Formula, Functional, Remark, ΦBn [eV], ΦBp [eV]
NbNi3 on AlGaN2(000-1), r2SCAN with HSE06 band edges, this method failed its lab check, 1.72, 2.46